DFT results

HSE06 run on MgAl2 [#141] (remark: not checked against measurements) finished: (ρ₀λ)_a, constant mean free path = 7.29 ×10⁻¹⁶ Ω m², (ρ₀λ)_c, constant mean free path = 8.24 ×10⁻¹⁶ Ω m², orientation-averaged ρ₀λ figure of merit in the constant-mean-free-path approximation = 7.58 ×10⁻¹⁶ Ω m²
LAK run on Sn4As3 [R-3m], r2SCAN structure (remark: without dispersion, so weakly bound layers or chains may lie too far apart) finished: (ρ₀λ)_a, constant mean free path = 17.2 ×10⁻¹⁶ Ω m², (ρ₀λ)_c, constant mean free path = 31.2 ×10⁻¹⁶ Ω m², product of bulk resistivity and electron mean free path ρ_0λ (constant λ, conductivity averaged over directions) = 20.2 ×10⁻¹⁶ Ω m²
r²SCAN+SOC run on ullmannite-type PdSbS [P213], r2SCAN structure finished: product of bulk resistivity and electron mean free path, ρ₀λ, for constant mean free path = 34.5 ×10⁻¹⁶ Ω m²
PBEsol run on MgCu2 [#227], r2SCAN structure finished: product of bulk resistivity and electron mean free path, ρ₀λ, for constant mean free path = 8.15 ×10⁻¹⁶ Ω m²
HSE06 run on Y4PtGa12 [#229], r2SCAN structure finished: product of bulk resistivity and electron mean free path, ρ₀λ, for constant mean free path = 27.7 ×10⁻¹⁶ Ω m²
r²SCAN+SOC run on Li13Sn5 [#164], r2SCAN structure finished: (ρ₀λ)_a, constant mean free path = 21.2 ×10⁻¹⁶ Ω m², (ρ₀λ)_c, constant mean free path = 45.2 ×10⁻¹⁶ Ω m², product of bulk resistivity and electron mean free path ρ_0λ (constant λ, conductivity averaged over directions) = 25.8 ×10⁻¹⁶ Ω m²
LAK run on YAu2Si2 [#139] (remark: not checked against measurements) finished: (ρ₀λ)_a, constant mean free path = 18.4 ×10⁻¹⁶ Ω m², (ρ₀λ)_c, constant mean free path = 16.2 ×10⁻¹⁶ Ω m², orientation-averaged ρ₀λ figure of merit in the constant-mean-free-path approximation = 17.6 ×10⁻¹⁶ Ω m²
r2SCAN run on BaGa2H2 [P-3m1], r2SCAN structure (remark: its Fermi surface is small, so slight doping could change this greatly) finished: (ρ₀λ)_a, constant mean free path = 167 ×10⁻¹⁶ Ω m², (ρ₀λ)_c, constant mean free path = 233 ×10⁻¹⁶ Ω m², product of bulk resistivity and electron mean free path ρ_0λ (constant λ, conductivity averaged over directions) = 184 ×10⁻¹⁶ Ω m²
r²SCAN+SOC run on beta-LiPb [#221] (remark: not checked against measurements; the phonons aren't converged; the lattice has imaginary phonons at 295 K in one or more functionals) finished: product of bulk resistivity and electron mean free path, ρ₀λ, for constant mean free path = 10.4 ×10⁻¹⁶ Ω m²
PBEsol run on SrNi2Sb2 [I4/mmm], r2SCAN structure finished: (ρ₀λ)_a, constant mean free path = 15.7 ×10⁻¹⁶ Ω m², (ρ₀λ)_c, constant mean free path = 12.3 ×10⁻¹⁶ Ω m², product of bulk resistivity and electron mean free path ρ_0λ (constant λ, conductivity averaged over directions) = 14.4 ×10⁻¹⁶ Ω m²
r²SCAN+SOC run on PtCu3 [#221] (remark: not checked against measurements) finished: product of bulk resistivity and electron mean free path, ρ₀λ, for constant mean free path = 8.89 ×10⁻¹⁶ Ω m²
HSE06 run on C40 vanadium disilicide [#180] (remark: not checked against measurements) finished: (ρ₀λ)_a, constant mean free path = 21.0 ×10⁻¹⁶ Ω m², (ρ₀λ)_c, constant mean free path = 19.4 ×10⁻¹⁶ Ω m², orientation-averaged ρ₀λ figure of merit in the constant-mean-free-path approximation = 20.5 ×10⁻¹⁶ Ω m²
PBEsol run on LaCoGe3 [#107], r2SCAN structure finished: (ρ₀λ)_a, constant mean free path = 21.9 ×10⁻¹⁶ Ω m², (ρ₀λ)_c, constant mean free path = 18.3 ×10⁻¹⁶ Ω m², product of bulk resistivity and electron mean free path ρ_0λ (constant λ, conductivity averaged over directions) = 20.5 ×10⁻¹⁶ Ω m²
PBEsol run on Y3Pd4 [#148], r2SCAN structure finished: (ρ₀λ)_a, constant mean free path = 27.3 ×10⁻¹⁶ Ω m², (ρ₀λ)_c, constant mean free path = 22.3 ×10⁻¹⁶ Ω m², product of bulk resistivity and electron mean free path ρ_0λ (constant λ, conductivity averaged over directions) = 25.4 ×10⁻¹⁶ Ω m²
LAK run on La3Sn5 [#63], r2SCAN structure, axes b < a < c finished: (ρ₀λ)_a, constant mean free path = 29.9 ×10⁻¹⁶ Ω m², b-axis ρ₀λ figure of merit in the constant-mean-free-path approximation = 32.4 ×10⁻¹⁶ Ω m², (ρ₀λ)_c, constant mean free path = 21.8 ×10⁻¹⁶ Ω m², product of bulk resistivity and electron mean free path ρ_0λ (constant λ, conductivity averaged over directions) = 27.2 ×10⁻¹⁶ Ω m²
LAK run on Sr3Al2Ge2 [Immm], r2SCAN structure, axes a < b < c finished: (ρ₀λ)_a, constant mean free path = 26.4 ×10⁻¹⁶ Ω m², b-axis ρ₀λ figure of merit in the constant-mean-free-path approximation = 36.9 ×10⁻¹⁶ Ω m², (ρ₀λ)_c, constant mean free path = 497 ×10⁻¹⁶ Ω m², product of bulk resistivity and electron mean free path ρ_0λ (constant λ, conductivity averaged over directions) = 44.8 ×10⁻¹⁶ Ω m²
r2SCAN run on CaBe2Ge2 [#129], r2SCAN structure finished: (ρ₀λ)_a, constant mean free path = 15.0 ×10⁻¹⁶ Ω m², (ρ₀λ)_c, constant mean free path = 124 ×10⁻¹⁶ Ω m², product of bulk resistivity and electron mean free path ρ_0λ (constant λ, conductivity averaged over directions) = 21.3 ×10⁻¹⁶ Ω m²
HSE06 run on Y5Pd2In4 [#55], r2SCAN structure, axes c < a < b finished: (ρ₀λ)_a, constant mean free path = 27.6 ×10⁻¹⁶ Ω m², b-axis ρ₀λ figure of merit in the constant-mean-free-path approximation = 48.5 ×10⁻¹⁶ Ω m², (ρ₀λ)_c, constant mean free path = 14.6 ×10⁻¹⁶ Ω m², product of bulk resistivity and electron mean free path ρ_0λ (constant λ, conductivity averaged over directions) = 24.0 ×10⁻¹⁶ Ω m²
PBEsol run on CsCl-type CaHg [Pm-3m], r2SCAN structure finished: product of bulk resistivity and electron mean free path, ρ₀λ, for constant mean free path = 10.7 ×10⁻¹⁶ Ω m²
r²SCAN+SOC run on YCI [#12], r2SCAN structure, axes b < a < c (remark: without dispersion, so weakly bound layers or chains may lie too far apart) finished: product of bulk resistivity and electron mean free path ρ_0λ (constant λ, conductivity averaged over directions) = 36.5 ×10⁻¹⁶ Ω m²
PBEsol run on HfNiGe [#62], r2SCAN structure, axes b < a < c finished: (ρ₀λ)_a, constant mean free path = 146 ×10⁻¹⁶ Ω m², b-axis ρ₀λ figure of merit in the constant-mean-free-path approximation = 78.5 ×10⁻¹⁶ Ω m², (ρ₀λ)_c, constant mean free path = 101 ×10⁻¹⁶ Ω m², product of bulk resistivity and electron mean free path ρ_0λ (constant λ, conductivity averaged over directions) = 102 ×10⁻¹⁶ Ω m²
HSE06 run on CaNiGa2 [#63], r2SCAN structure, axes a < c < b finished: (ρ₀λ)_a, constant mean free path = 12.2 ×10⁻¹⁶ Ω m², b-axis ρ₀λ figure of merit in the constant-mean-free-path approximation = 18.3 ×10⁻¹⁶ Ω m², (ρ₀λ)_c, constant mean free path = 10.1 ×10⁻¹⁶ Ω m², product of bulk resistivity and electron mean free path ρ_0λ (constant λ, conductivity averaged over directions) = 12.7 ×10⁻¹⁶ Ω m²
PBEsol run on SrNi3Ge2 [#194], r2SCAN structure finished: (ρ₀λ)_a, constant mean free path = 9.11 ×10⁻¹⁶ Ω m², (ρ₀λ)_c, constant mean free path = 96.5 ×10⁻¹⁶ Ω m², product of bulk resistivity and electron mean free path ρ_0λ (constant λ, conductivity averaged over directions) = 13.1 ×10⁻¹⁶ Ω m²
r²SCAN+SOC run on SrNi2P2 [#139], r2SCAN structure finished: (ρ₀λ)_a, constant mean free path = 8.36 ×10⁻¹⁶ Ω m², (ρ₀λ)_c, constant mean free path = 25.9 ×10⁻¹⁶ Ω m², product of bulk resistivity and electron mean free path ρ_0λ (constant λ, conductivity averaged over directions) = 10.8 ×10⁻¹⁶ Ω m²
HSE06 run on CaF2-type cobalt disilicide (remark: not checked against measurements) finished: product of bulk resistivity and electron mean free path, ρ₀λ, for constant mean free path = 9.30 ×10⁻¹⁶ Ω m²
PBEsol run on CaZn2Ge2 [#139], r2SCAN structure finished: (ρ₀λ)_a, constant mean free path = 18.8 ×10⁻¹⁶ Ω m², (ρ₀λ)_c, constant mean free path = 21.4 ×10⁻¹⁶ Ω m², product of bulk resistivity and electron mean free path ρ_0λ (constant λ, conductivity averaged over directions) = 19.6 ×10⁻¹⁶ Ω m²
HSE06 run on BaAl2Ge2 [#139], r2SCAN structure finished: (ρ₀λ)_a, constant mean free path = 55.6 ×10⁻¹⁶ Ω m², (ρ₀λ)_c, constant mean free path = 64.9 ×10⁻¹⁶ Ω m², product of bulk resistivity and electron mean free path ρ_0λ (constant λ, conductivity averaged over directions) = 58.4 ×10⁻¹⁶ Ω m²
LAK run on Ca2Pd2Ag [#71], r2SCAN structure, axes a < b < c finished: (ρ₀λ)_a, constant mean free path = 15.8 ×10⁻¹⁶ Ω m², b-axis ρ₀λ figure of merit in the constant-mean-free-path approximation = 15.8 ×10⁻¹⁶ Ω m², (ρ₀λ)_c, constant mean free path = 20.9 ×10⁻¹⁶ Ω m², product of bulk resistivity and electron mean free path ρ_0λ (constant λ, conductivity averaged over directions) = 17.2 ×10⁻¹⁶ Ω m²
r2SCAN run on Lu4Ni13C4 [#65], r2SCAN structure, axes c < a < b finished: (ρ₀λ)_a, constant mean free path = 25.0 ×10⁻¹⁶ Ω m², b-axis ρ₀λ figure of merit in the constant-mean-free-path approximation = 22.5 ×10⁻¹⁶ Ω m², (ρ₀λ)_c, constant mean free path = 27.8 ×10⁻¹⁶ Ω m², product of bulk resistivity and electron mean free path ρ_0λ (constant λ, conductivity averaged over directions) = 24.9 ×10⁻¹⁶ Ω m²
HSE06 run on Hf3Nb2Ga3 [#193], r2SCAN structure finished: (ρ₀λ)_a, constant mean free path = 34.8 ×10⁻¹⁶ Ω m², (ρ₀λ)_c, constant mean free path = 27.6 ×10⁻¹⁶ Ω m², product of bulk resistivity and electron mean free path ρ_0λ (constant λ, conductivity averaged over directions) = 32.0 ×10⁻¹⁶ Ω m²
HSE06 run on Ta5GeB2 [#140], r2SCAN structure finished: (ρ₀λ)_a, constant mean free path = 18.3 ×10⁻¹⁶ Ω m², (ρ₀λ)_c, constant mean free path = 21.3 ×10⁻¹⁶ Ω m², product of bulk resistivity and electron mean free path ρ_0λ (constant λ, conductivity averaged over directions) = 19.2 ×10⁻¹⁶ Ω m²
HSE06 run on cubic Laves phase CaPt2, r2SCAN structure finished: product of bulk resistivity and electron mean free path, ρ₀λ, for constant mean free path = 11.1 ×10⁻¹⁶ Ω m²